Calculated properties

| formula | case | theory | remark | result |
|---|---|---|---|---|
| monoclinic hafnium dioxide | S-W pair (SO–WHf), in its lowest form at each charge | DFT-r2SCAN | not checked against measurements | lowest principal value of the elastic dipole tensor for q = +2, EF = E_VBM (positive = expansive) -7.3 eV; intermediate principal value of the force dipole tensor (elastic dipole, positive for dilation of the crystal) in the +2 charge state, EF at the valence band top 0.3 eV; P1 in the +2 charge state for EF = Ev (elastic dipole principal values ordered P1 ≥ P2 ≥ P3, positive for dilatation of the crystal) 15.6 eV |
| sapphire (aluminium oxide) | Ge-Si pair (GeAl–SiAl), in its lowest form at each charge | DD-r²SCAN | not checked against measurements | minimum principal component of the elastic dipole tensor for q = 0 (positive = expansive) 10.0 eV; intermediate eigenvalue of the elastic dipole tensor in charge state 0 (positive for lattice expansion) 16.7 eV; largest principal value of the elastic dipole tensor in charge state 0 (positive for lattice expansion) 16.7 eV |